{"compound": "reaction [Zn(NH3)3(H2O)3]²⁺ + NH3 ⇌ [Zn(NH3)4]²⁺ + 3 H2O in aqueous solution", "method": "r2SCAN-D4/SMD//B3LYP-D4 with 12 explicit outer waters", "remark": "the same calculation in ωB97M-V/SMD missed its lab check; the method's mean absolute error on like measurements is 1.9 log units", "log K for binding at 25 °C": 1.4}
{"compound": "the aqueous cleavage of the Si-O bond of Si(OH)2-O in the ring Si(OH)2O(Si(OH)2O)2 (a cluster model of strained SiO2) by H3PO4", "system": "3 further explicit waters, etchant at 1 mol/L, associative path", "method": "B3LYP-D4/C-PCM", "remark": "this method missed its lab check", "Gibbs free energy increase at 25 °C between the two points that define the ωB97M-V barrier [kJ/mol]": 55.3}
{"compound": "nickel monosilicide", "space_group": "Pnma, no. 62", "system": "MnP-type, b < a < c, uniaxial tension along [011], all other stress components relaxed", "method": "r²SCAN", "remark": "this method missed its lab check; the structure may change to another form before the highest stress; the functionals may not fail in the same way; not well converged with the k-mesh, so an early peak may not be real", "theoretical strength as a fraction of the modulus of elasticity E": 0.069}
{"compound": "gas-phase dissociative ionization e⁻ + Zr(MeCp)2Me(OMe) → Zr(MeCp)2Me + OCH3⁺ (rearranged) + 2 e⁻", "method": "ωB97M-V//ωB97X-D3(BJ)", "remark": "not checked against measurements", "0 K thermochemical threshold energy [eV]": 11.50}
{"compound": "bare W(110) slab", "system": "reaction HfCp(OMe)3 → C8H13HfO3* + H* (by C-H scission; HfCp(OMe)3 = (cyclopentadienyl)trimethoxohafnium) at a full inhibitor layer of acetylacetone (enol) (bound by Hacac → C5H7O2* + ½ H2; 2.7 per nm²), 1.48 nm² surface unit cell", "method": "rev-vdW-DF2//r2SCAN+rVV10", "remark": "not checked against measurements", "transition-state energy relative to the separated reactants [eV]": 0.96, "reaction barrier from the adsorbed state [eV]": 1.51, "ΔETS = ETS(with inhibitor) − ETS(without inhibitor), best site on each surface [eV]": 3.63, "E(adsorbed products) − E(separated reactants) [eV]": 0.35}
{"compound": "Al substituting for Sc at the metastable form of the coincidence interface of Al3Sc(111) with N-terminated wurtzite AlN(000-1)", "system": "substituting on the most compressed Sc site, one antisite atom per 1.16 nm², matched at 4:13 surface cells, rotated by 13.9°, AlN strained by 3.2% and 3.2%", "method": "r²SCAN", "remark": "not checked against measurements; an idealized interface, with no sites tried inside the AlN; the clean interface may be only metastable", "solute binding energy relative to a substitutional site in bulk Al3Sc, negative if bound [eV]": -0.23}
{"compound": "(0001)-oriented crystalline SiO2 (α-quartz) with 9.7 geminal surface hydroxyls per nm²", "system": "B atom (bonded to 3 Cl, and to O of the surface) of intact adsorbed BCl3, θ = 0.70 nm⁻²", "method": "PBEsol ΔSCF on r2SCAN+rVV10 geometries", "remark": "its lab check passed, but had no case like this", "B 1s core ionization energy (relative to the vacuum level of the surface with no adsorbate, calibrated using one experimental peak) [eV]": 198.80}
{"compound": "reaction NiCp2(g) + Si2H6(g) → NiSi2(s) + 2 CpH(g) + 2 H2(g)", "method": "rev-vdW-DF2", "remark": "this method missed its lab check, putting depositions too far uphill", "ΔE_rxn (electronic) [eV]": -2.46, "reaction free energy at 200 °C with each gas at 1 bar [eV]": -3.44, "reaction free energy at 300 °C with each gas at 1 bar [eV]": -3.65, "reaction free energy at 400 °C with each gas at 1 bar [eV]": -3.85}
{"compound": "Ru_4 on clean RuO2(110)", "system": "lowest-energy 2D structure, lying flat", "method": "PBEsol", "remark": "the slab's magnetism may be an artefact", "r_min(Ru-Ru) within the cluster [Å]": 2.22, "nearest-neighbour distance to surface O [Å]": 1.95, "total Bader charge of the cluster [e]": 1.63, "net spin magnetisation of the cluster by Hirshfeld partitioning [μ_B]": 1.7, "E_adh, frozen free-cluster reference (positive = bound) [eV]": 9.63}
{"compound": "RhF3 adsorbed on the Al/Rh-terminated RhAl(110) surface", "method": "rev-vdW-DF2", "remark": "this method missed its lab check; some starts fell apart, so it may be short-lived", "adsorption energy (negative values indicate binding) [eV]": -5.00, "formation energy (reference species: Rh(s), HF(g), H2(g)) [eV]": -0.17}
{"compound": "β-Ga2O3 (C2/m) with Nb on 2.5% of the Ga sites (9.5×10²⁰ cm⁻³)", "system": "periodic array of neutral dopants, site beside 6 O, at the undoped r2SCAN lattice, site symmetry m, no spin-orbit coupling", "method": "LAK on r2SCAN geometries", "remark": "not checked against measurements; dopant states pin the Fermi level, so the carrier count is an estimate", "calculated mean energy of the majority-spin Nb d level in the gap (above the valence band edge) [eV]": 3.07, "calculated bottom of the majority-spin Nb d level in the gap (above the valence band edge) [eV]": 3.06, "calculated top of the majority-spin Nb d level in the gap (above the valence band edge) [eV]": 3.07, "filling of the majority-spin Nb d level in the gap [%]": 100, "share on Nb of the majority-spin Nb d level in the gap [%]": 80}
{"compound": "HfCl4 adsorbed on GaN(0001) with 3/4 ML Cl (three Cl per four top Ga atoms)", "system": "0.95 intact molecules per nm²", "method": "HSE06-D3//r2SCAN+rVV10", "remark": "not checked against measurements; the slab has an unscreened polarization field; a bond of the surface opens", "E_ads (negative for stable adsorption) [eV]": -0.73}
{"compound": "amorphous Ga-Zn oxide (Ga:Zn = 1:2)", "system": "Ga atom (neighbours O at 1.79, 1.84 and 1.86 Å; H at 1.65 Å; nearest metal Zn at 2.98 Å; 1.65 Å from the defect) at an O vacancy holding one H (charge +1; as H on metal; the missing O was bonded to 2 Ga and 1 Zn; nearest metals Ga at 1.8 Å, Zn at 1.9 Å, Zn at 2.5 Å, Ga at 3.2 Å and Zn at 3.6 Å)", "method": "r2SCAN ΔSCF", "remark": "not checked against measurements; a learned potential made the glass; includes a lasting rearrangement of the glass; without the cell's charged background, about 0.2 eV higher per unit of positive charge", "Ga 2p binding energy relative to the average for gallium in the defect-free film [eV]": -0.07}
{"compound": "the gas-phase dissociation SiF(NH2)3 → Si(NH2)3 + F", "method": "B2GP-PLYP-D3(BJ)//ωB97X-D3(BJ)", "remark": "not checked against measurements", "0 K bond dissociation energy [eV]": 6.99}
{"compound": "2H-WS2", "space_group": "P63/mmc", "system": "Ce on W's site", "method": "HSE06", "remark": "not converged with the cell's size; less sure for a partly filled d or f shell; a lower state may be missing; not checked against measurements", "(0/-1) charge transition level above the VBM [eV]": 0.20, "(0/-1) charge transition level below the CBM [eV]": 1.39}
{"compound": "a rearranged form of bare β-Ga2O3(010), after adsorbing 14.6 H per nm²", "system": "1.37 nm² cell", "method": "r2SCAN+rVV10", "remark": "a rebuilt layer, which a real surface needn't reach", "surface-modification-induced change in vacuum level relative to the electrostatic potential at the slab center [eV]": -1.91}
{"compound": "Si–Br bond rupture in liquid water by H2O attack on SiH(SiH3)2–Br (a model cluster for halogen-etched Si)", "system": "pure water, 3 explicit water molecules added, via the associative pathway", "method": "ωB97M-V/SMD//B3LYP-D4", "remark": "this method missed its lab check", "Gibbs free energy of the reactant complex relative to the separated reactants at 25 °C [kJ/mol]": 18.0, "free energy of the adduct intermediate relative to the isolated reactants at 25 °C [kJ/mol]": 9.0, "Gibbs free energy of TS2 (Si–Br bond cleavage with H transfer) relative to the separated reactants at 25 °C [kJ/mol]": 9.3, "ΔG(separated reactants → product complex) at 25 °C [kJ/mol]": -4.8}
{"compound": "H2S on the hydroxylated (001) facet of monoclinic-phase HfO2 bearing 7.6 bridging OH nm⁻²", "system": "0.95 intact molecules per nm²", "method": "RPA+rSE@PBEsol//r2SCAN+rVV10", "remark": "not checked against measurements", "E_ads (negative for stable adsorption) [eV]": -0.67}
{"compound": "otherwise H-passivated Si(001)-2×1 surface", "system": "reaction SiCl4(g) → SiCl3* + Cl* (dissociative adsorption) at the two atoms of one dimer (bare Si and bare Si), surface cell area 2.36 nm²", "method": "r2SCAN+rVV10", "length of the newly formed Si-Si bond in the product [Å]": 2.34, "product-state bond length of the newly formed Cl–Si bond [Å]": 2.08}
{"compound": "GaF2 + SiH3F abstraction channel of the gas-phase GaF3 + SiH3 reaction", "method": "ωB97X-D3(BJ)", "Ga Hirshfeld charge (first product) [e]": 0.60, "length of the new silicon–fluorine bond in the second reaction product [Å]": 1.61, "Mayer bond order between the newly bonded Si and F atoms in the second product": 1.06, "Hirshfeld charge of the silicon atom in the second product [e]": 0.43}
{"compound": "gas-phase dissociative electron attachment e⁻ + Hf(OMe)3(SMe) → Hf(OMe)2(SMe) + OCH3⁻", "method": "ωB97M-V//ωB97X-D3(BJ)", "remark": "not checked against measurements", "0 K thermochemical threshold energy [eV]": 3.73}
{"compound": "aqueous cleavage of the Si-As bond of SiH2(OH)-AsH2 (a cluster model of arsenic-doped silicon) by water", "system": "direct reaction in pure water with 3 more waters included explicitly, no intermediate adduct", "method": "DLPNO-CCSD(T)/CBS//B3LYP-D4 plus ωB97M-V/SMD solvation", "remark": "this method missed its lab check; the change with temperature is unreliable", "decadic logarithm of the Eyring–Polanyi rate per bond in s⁻¹ at 80 °C in neat water": -0.8, "decadic logarithm of the Eyring–Polanyi rate per bond in s⁻¹ at 160 °C in neat water": 0.5}
{"compound": "Na2Ca2Ta3O10", "space_group": "I4/mmm", "system": "r2SCAN structure", "method": "HSE06", "resistivity–mean free path product for transport along a, constant-λ approximation [×10⁻¹⁶ Ω m²]": 33.4, "ρ₀λ product along c (constant mean free path approximation) [×10⁻¹⁶ Ω m²]": 1.63e+06, "product of bulk resistivity and electron mean free path ρ0λ (constant λ, conductivity averaged over directions) [×10⁻¹⁶ Ω m²]": 50.1}
{"compound": "V_O–F complex near the a-HfO2/a-InGaZn4O7 interface", "system": "2.7 Å into the a-InGaZn4O7 from interface 1", "method": "r²SCAN", "remark": "one site in one model; includes a wider rearrangement of the stack; a lower structure may be missing; not checked against measurements", "Eb(F) referenced to F interstitial 6.1 Å inside a-InGaZn4O7, bound > 0, EF = EV of a-InGaZn4O7 [eV]": 1.08, "binding energy (positive if bound) relative to interstitial F 6.1 Å into the amorphous InGaZn4O7, Fermi level at mid-gap of amorphous InGaZn4O7 [eV]": 1.08, "fluorine binding energy with respect to interstitial F 6.1 Å into amorphous InGaZn4O7 (positive = bound), Fermi level at the conduction-band minimum of amorphous InGaZn4O7 [eV]": 1.08}